{"formula": "CsMgF3", "sg": "Pm-3m, No. 221", "case": "-1.5% axial strain in the [111] direction", "xc": "GGA-PBE", "hole mass (harmonic mean over directions) [m_e]": 1.367, "energy relative to the unstrained cell [meV/atom]": 1.182, "uniaxial stress, positive in tension [GPa]": -1.671}